First-principles data

We ran r2SCAN+rVV10 on BaZrSeS2 (P4/mbm) and found that its volume is 25.8 Å³/atom.
When Co18Fe6Na3P14Si (Cmm2) is calculated with DFT-r2SCAN, the bulk modulus is 147 GPa.
We ran DFT-r2SCAN on B3HZr2 (R-3m) and found that its density is 5.99 g/cm³, its cohesive energy is 6.33 eV/atom and its states at Fermi level is 0.112 per eV per atom.
When the (221) facet of magnesium nickel arsenide (MgNi4As2) (P4_2/mnm) (no spin) is calculated with DFT-r2SCAN, the surface energy is 1.25 J/m2.